Computed values

According to r2SCAN+rVV10, CuAgCo<sub>2</sub> (space group R3m) (remark: doubtful: it includes the strain energy of another functional's geometry) has a formation energy of 0.23 eV/atom.
According to PET-OMat-S (machine-learned potential), AgCs<sub>2</sub>Cl<sub>7</sub> (space group I4/mmm) has a formation energy of -1.17 eV/atom.
According to PBEsol, antifluorite IrK<sub>2</sub>Br<sub>6</sub> has a formation energy of -1.08 eV/atom.
At the GAM level, NiCoPd<sub>2</sub>Sb<sub>8</sub> (space group P-1) shows a formation energy of 0.03 eV/atom.